Re-doped InGaZnO4 (R3m, 11.1% of Ga sites substituted, 1.4×10²¹ cm⁻³), periodically doped crystal, Ga and Zn segregated by layer, neutral dopants in a Cs configuration, cell held at the pristine r2SCAN size and shape, no spin-orbit interaction | HSE06 on r²SCAN geometries (remark: not checked against measurements; another form is close in energy, and other methods may prefer it) | theoretical mean E − E_VBM of the lowest majority-spin Re d level in the gap: 1.41 eV | theoretical bottom of the lowest majority-spin Re d level in the gap (above the valence band edge): 1.40 eV | theoretical top of the lowest majority-spin Re d level in the gap above the valence band edge: 1.41 eV | filling of the lowest in-gap Re d level (majority spin): 100 % | share on Re of the lowest majority-spin Re d level in the gap: 66 %